Si (silicon), substitutional Mo, charge 0, spin 1, about Td symmetry, nucleus: Si with 4 Si at 2.35 to 2.36 Å, 3.89 Å from the atom with the most spin, mean of 12 alike by r²SCAN on HSE06 geometries -> net spin on the atom (in its Voronoi cell) 0.017 electrons
4H-silicon carbide, N interstitial adjacent to a H interstitial, 4H polytype, charge +1, spin 1/2, about Cs symmetry, nucleus: C with 4 Si at 1.84 to 1.91 Å, 2.7 Å from the atom with the most spin, mean of 2 alike by r²SCAN on HSE06 geometries -> net spin on the atom (in its Voronoi cell) 0.029 electrons
bixbyite indium oxide, Fe-on-In substitution, charge +1, spin 2, on the In site with 6 O at a mean 2.19 Å, about C2 symmetry, nucleus: Fe with 6 O at 1.87 to 2.15 Å, part of the defect and with the most spin by DD-PBE0 on HSE06 geometries -> net spin on the atom (in its Voronoi cell) 3.734 electrons
zinc-blende Si₀.₅Ge₀.₅ in F4̄3m, #216, Si self-interstitial, an ordered alloy, charge +1, spin 1/2, about C1 symmetry, nucleus: Ge with 3 Si at 2.37 to 2.44 Å and 1 Ge at 2.49 Å, 3.5 Å from the atom with the most spin by r²SCAN on HSE06 geometries (remark: this charge is never the stable one; sensitive to the k-mesh) -> net spin on the atom (in its Voronoi cell) 0.110 electrons